{"compound": "amorphous form of Ga2O3", "system": "O atom (neighbours Ga at 1.87 Å (which has 4 O), Ga at 1.87 Å (4 O), Ga at 2.10 Å (4 O); 2.22 Å from the defect) at an O vacancy holding one H (charge -1; as H on metal; the missing O was bonded to 3 Ga; nearest metals Ga at 2.0 Å, Ga at 2.0 Å, Ga at 2.6 Å, Ga at 2.7 Å and Ga at 3.0 Å)", "method": "r²SCAN", "remark": "not checked against measurements; a learned potential made the glass; metals trap two of the electrons; without the cell's charged background, about 0.2 eV higher per unit of positive charge; with the core hole its sign may differ", "initial-state O 1s binding-energy shift (relative to its element's mean in the defect-free film) [eV]": -0.36, "initial-state O 1s binding-energy shift (relative to the same atom without the defect) [eV]": -0.81}
{"compound": "amorphous InGaZnO4 of low density (4.75 g/cm³)", "system": "O atom (bonded to 3 In and 1 Ga; 3.98 Å from the defect) at an O vacancy (charge +2; the missing O was bonded to 3 In and 1 Ga; nearest metals In at 2.0 Å, In at 2.2 Å, Ga at 2.4 Å, In at 2.8 Å and Zn at 3.6 Å)", "method": "r²SCAN", "remark": "not checked against measurements; a learned potential made the glass; includes a lasting rearrangement of the glass; without the cell's charged background, about 0.2 eV higher per unit of positive charge; with the core hole its sign may differ", "initial-state O 1s binding-energy shift (relative to its element's mean in the defect-free film) [eV]": 0.31, "initial-state O 1s binding-energy shift (relative to the same atom without the defect) [eV]": 0.61}
{"compound": "amorphous In-Ga-Zn oxide (In:Ga:Zn = 1:3:6)", "system": "O atom (bonded to 1 Ga and 2 Zn; 3.93 Å from the defect) at interstitial H (charge -1; as a hydroxyl; nearest metals Zn at 2.4 Å, Ga at 2.4 Å, Ga at 2.6 Å, Ga at 2.8 Å and Zn at 3.1 Å)", "method": "r²SCAN", "remark": "not checked against measurements; a learned potential made the glass; metals trap two of the electrons, and in HSE06 such forms are almost never as stable as charge +1; without the cell's charged background, about 0.2 eV higher per unit of positive charge; with the core hole its sign may differ", "initial-state O 1s binding-energy shift (relative to its element's mean in the defect-free film) [eV]": -0.08, "initial-state O 1s binding-energy shift (relative to the same atom without the defect) [eV]": 0.07}
{"compound": "amorphous gallium zinc oxide with an atomic Ga:Zn ratio of 1:5", "system": "O atom (bonded to 1 Ga and 3 Zn; to 1 Ga and 2 Zn without the defect; 3.55 Å from the defect) at interstitial H (charge +1; as a hydroxyl; nearest metals Zn at 2.5 Å, Ga at 2.5 Å, Zn at 2.5 Å, Zn at 2.6 Å and Zn at 2.7 Å)", "method": "r²SCAN", "remark": "not checked against measurements; a learned potential made the glass; without the cell's charged background, about 0.2 eV higher per unit of positive charge; with the core hole its sign may differ", "initial-state O 1s binding-energy shift (relative to its element's mean in the defect-free film) [eV]": 0.01, "initial-state O 1s binding-energy shift (relative to the same atom without the defect) [eV]": 0.23}
{"compound": "amorphous In-Zn oxide (In:Zn = 2:1)", "system": "O atom (bonded to 3 In; 3.57 Å from the defect) at an O vacancy holding two H (charge +2; as one H on metal and a hydroxyl; the missing O was bonded to 4 In; nearest metals In at 1.9 Å, In at 2.0 Å, In at 2.4 Å, In at 2.6 Å and In at 3.3 Å)", "method": "r²SCAN", "remark": "not checked against measurements; a learned potential made the glass; includes a lasting rearrangement of the glass; without the cell's charged background, about 0.2 eV higher per unit of positive charge; with the core hole its sign may differ", "initial-state O 1s binding-energy shift (relative to its element's mean in the defect-free film) [eV]": 0.41, "initial-state O 1s binding-energy shift (relative to the same atom without the defect) [eV]": -0.02}
{"compound": "amorphous indium gallium zinc oxide with an atomic ratio of In:Ga:Zn = 1:1:2", "system": "O atom (bonded to 1 In and 3 Zn; 3.68 Å from the defect) at an O vacancy with one H 2.1 Å away (charge -1; as H on metal; the missing O was bonded to 2 Ga and 1 Zn; the metals nearest to the vacant site are Ga at 1.4 Å, Ga at 1.4 Å, Zn at 2.1 Å, In at 3.1 Å and Zn at 3.1 Å)", "method": "r²SCAN", "remark": "not checked against measurements; a learned potential made the glass; metals trap two of the electrons, and in HSE06 such forms are almost never as stable as charge +1; without the cell's charged background, about 0.2 eV higher per unit of positive charge; with the core hole its sign may differ", "initial-state O 1s binding-energy shift (relative to its element's mean in the defect-free film) [eV]": 0.08, "initial-state O 1s binding-energy shift (relative to the same atom without the defect) [eV]": 0.07}
{"compound": "amorphous indium gallium zinc oxide with an atomic ratio of In:Ga:Zn = 1:4:1", "system": "O atom (bonded to 3 Ga; 3.68 Å from the defect) at an O vacancy holding two H (charge 0; as two H on metals; the missing O was bonded to 1 In, 1 Ga and 2 Zn; nearest metals Zn at 1.9 Å, Zn at 2.0 Å, In at 2.2 Å, Ga at 2.3 Å and Ga at 3.6 Å)", "method": "r²SCAN", "remark": "not checked against measurements; a learned potential made the glass; includes a lasting rearrangement of the glass; with the core hole its sign may differ", "initial-state O 1s binding-energy shift (relative to its element's mean in the defect-free film) [eV]": -0.19, "initial-state O 1s binding-energy shift (relative to the same atom without the defect) [eV]": -0.47}
{"compound": "amorphous indium zinc oxide with an atomic In:Zn ratio of 1:3", "system": "O atom (bonded to 1 In and 2 Zn; to 2 In and 1 Zn without the defect; 3.67 Å from the defect) at interstitial H (charge -1; as a hydroxyl; nearest metals In at 2.5 Å, Zn at 2.5 Å, Zn at 2.6 Å, Zn at 2.6 Å and Zn at 2.7 Å)", "method": "r²SCAN", "remark": "not checked against measurements; a learned potential made the glass; it may ionize in a larger cell; metals trap two of the electrons, and in HSE06 such forms are almost never as stable as charge +1; includes a lasting rearrangement of the glass; without the cell's charged background, about 0.2 eV higher per unit of positive charge; with the core hole its sign may differ", "initial-state O 1s binding-energy shift (relative to its element's mean in the defect-free film) [eV]": -0.59, "initial-state O 1s binding-energy shift (relative to the same atom without the defect) [eV]": -0.42}
{"compound": "amorphous indium gallium oxide with an atomic In:Ga ratio of 1:1", "system": "O vacancy holding one H (charge -1; with two electrons trapped on metals)", "method": "r²SCAN", "remark": "not checked against measurements; a learned potential made the glass; without the cell's charged background, about 0.2 eV higher per unit of positive charge; with the core hole its sign may differ; some sites may ionize in a larger cell; some sites aren't minima in HSE06; some sites include a lasting rearrangement of the glass; most sites are probably less stable than at charge +1", "initial-state O 1s binding-energy shift (averaged over the O within 4 Å of the defect, relative to the same atoms without it, mean over 33 sites) [eV]": -0.06, "initial-state O 1s binding-energy shift (averaged over the O within 4 Å of the defect, relative to the same atoms without it, lowest of 33 sites) [eV]": -0.21, "initial-state O 1s binding-energy shift (averaged over the O within 4 Å of the defect, relative to the same atoms without it, highest of 33 sites) [eV]": 0.21}
{"compound": "amorphous indium gallium oxide with an atomic In:Ga ratio of 1:2", "system": "O atom (bonded to 3 Ga; 2.89 Å from the defect) at an O vacancy (charge 0; the missing O was bonded to 3 Ga; nearest metals Ga at 1.5 Å, In at 2.2 Å, Ga at 2.8 Å, Ga at 2.9 Å and Ga at 3.4 Å)", "method": "r²SCAN", "remark": "not checked against measurements; a learned potential made the glass; with the core hole its sign may differ", "initial-state O 1s binding-energy shift (relative to its element's mean in the defect-free film) [eV]": -0.04, "initial-state O 1s binding-energy shift (relative to the same atom without the defect) [eV]": -0.11}
{"compound": "amorphous indium zinc oxide with an atomic In:Zn ratio of 1:5", "system": "O atom (bonded to 1 In and 2 Zn; 3.74 Å from the defect) at interstitial H (charge +1; as a hydroxyl; nearest metals Zn at 2.4 Å, Zn at 2.5 Å, Zn at 2.5 Å, Zn at 2.6 Å and In at 2.7 Å)", "method": "r²SCAN", "remark": "not checked against measurements; a learned potential made the glass; without the cell's charged background, about 0.2 eV higher per unit of positive charge; with the core hole its sign may differ", "initial-state O 1s binding-energy shift (relative to its element's mean in the defect-free film) [eV]": -0.38, "initial-state O 1s binding-energy shift (relative to the same atom without the defect) [eV]": 0.07}
{"compound": "amorphous indium gallium oxide with an atomic In:Ga ratio of 2:1", "system": "O atom (bonded to 3 In and 1 Ga; 3.66 Å from the defect) at an O vacancy (charge +2; the missing O was bonded to 2 In and 1 Ga; nearest metals In at 2.2 Å, In at 2.2 Å, Ga at 2.9 Å, In at 3.1 Å and Ga at 3.2 Å)", "method": "r²SCAN", "remark": "not checked against measurements; a learned potential made the glass; without the cell's charged background, about 0.2 eV higher per unit of positive charge; with the core hole its sign may differ", "initial-state O 1s binding-energy shift (relative to its element's mean in the defect-free film) [eV]": 0.14, "initial-state O 1s binding-energy shift (relative to the same atom without the defect) [eV]": -0.20}
{"compound": "amorphous In-Ga oxide (In:Ga = 3:1)", "system": "O atom (bonded to 2 In and 2 Ga; 3.96 Å from the defect) at an O vacancy holding two H (charge 0; as two H on metals; the missing O was bonded to 3 In and 1 Ga; nearest metals Ga at 2.1 Å, In at 2.2 Å, In at 2.2 Å, In at 2.3 Å and In at 3.6 Å)", "method": "r²SCAN", "remark": "not checked against measurements; a learned potential made the glass; with the core hole its sign may differ", "initial-state O 1s binding-energy shift (relative to its element's mean in the defect-free film) [eV]": -0.23, "initial-state O 1s binding-energy shift (relative to the same atom without the defect) [eV]": 0.15}
{"compound": "amorphous indium zinc oxide with an atomic In:Zn ratio of 1:2", "system": "O atom (bonded to 2 In and 2 Zn; 3.00 Å from the defect) at interstitial H (charge -1; as H on metal; nearest metals Zn at 1.7 Å, Zn at 1.8 Å, In at 2.9 Å, Zn at 3.0 Å and Zn at 3.2 Å)", "method": "r²SCAN", "remark": "not checked against measurements; a learned potential made the glass; usually not the lowest form at this charge; without the cell's charged background, about 0.2 eV higher per unit of positive charge; with the core hole its sign may differ", "initial-state O 1s binding-energy shift (relative to its element's mean in the defect-free film) [eV]": -0.49, "initial-state O 1s binding-energy shift (relative to the same atom without the defect) [eV]": -0.26}
{"compound": "amorphous In-Ga-Zn oxide (In:Ga:Zn = 2:1:3)", "system": "O atom (bonded to 2 In, 1 Ga and 1 Zn; 2.78 Å from the defect) at an O vacancy holding one H (charge +1; as H on metal; the missing O was bonded to 1 In, 1 Ga and 1 Zn; nearest metals Zn at 1.9 Å, In at 2.2 Å, In at 3.0 Å, Zn at 3.1 Å and Zn at 3.1 Å)", "method": "r²SCAN", "remark": "not checked against measurements; a learned potential made the glass; includes a lasting rearrangement of the glass; without the cell's charged background, about 0.2 eV higher per unit of positive charge; with the core hole its sign may differ", "initial-state O 1s binding-energy shift (relative to its element's mean in the defect-free film) [eV]": 0.29, "initial-state O 1s binding-energy shift (relative to the same atom without the defect) [eV]": -0.03}
{"compound": "amorphous indium gallium zinc oxide with an atomic ratio of In:Ga:Zn = 1:2:1", "system": "O atom (bonded to 2 Ga and 2 Zn; 2.89 Å from the defect) at interstitial H (charge +1; as a hydroxyl; nearest metals Zn at 2.4 Å, Ga at 2.5 Å, In at 2.7 Å, Zn at 2.8 Å and Zn at 2.9 Å)", "method": "r²SCAN", "remark": "not checked against measurements; a learned potential made the glass; without the cell's charged background, about 0.2 eV higher per unit of positive charge; with the core hole its sign may differ", "initial-state O 1s binding-energy shift (relative to its element's mean in the defect-free film) [eV]": 0.89, "initial-state O 1s binding-energy shift (relative to the same atom without the defect) [eV]": 0.05}